According to rev-vdW-DF2, Pb2ScTaO6 in Pmm2 has a ΔHf of -2.56 eV/atom. According to DFT (PBE), Cd7SSe2Te4 in Cm (-1.6% biaxial strain in the (001) plane) has an atomic volume of 32.4 Å³ per atom. According to r2SCAN meta-GGA, monoclinic MgSnGe2N4 in Cm, no. 8 has an atomic volume of 13.4 Å³ per atom. At the r2SCAN meta-GGA level, Ag12Sn3Sb in Pmm2 (-1.5% uniaxial strain along [100]) shows a longest Ag–X distance (X = first-shell neighbor) of 3.145 angstrom and an average strain perpendicular to the loading direction of 0.583 %.